Task: estimate the HSE06 result for a defect pair of a carbon-for-oxygen substitution and a lanthanum-for-hafnium substitution in monoclinic hafnium oxide in P2$_{1}$/c (on the O site with 4 Hf neighbours at a mean 2.20 Å, net spin 0 μB at charge -1 and 1 μB at charge -2, in a metastable form at charge -1) (remark: a lower electronic state was found; such barriers missed their lab check, and real ones can be far lower).
Answer: electron capture barrier E$_{b}$ (classical, CCD, initial charge state q = -1) 1.41 eV and E$_{b}$ (Marcus), electron capture, q = -1 1.41 eV

Q: What does HISS give for a technetium-for-zirconium substitution in monoclinic zirconia (net spin 2 μB at charge -1 and 1 μB at charge -2) (remark: the spin is unsure; such barriers missed their lab check, and real ones can be far lower)?
A: The electron capture barrier E$_{b}$ (classical, CCD, initial charge state q = -1) is 0.01 eV and the E$_{b}$ (Marcus), electron capture, q = -1 is 0.01 eV.